At the HSE06 level, BaSr2La4O9 (space group R3) (remark: doubtful: it includes the strain energy of another functional's geometry) shows an energy of mixing from Ba3La4O9 and Sr3La4O9 in the R3 structure of -0.672 meV/atom.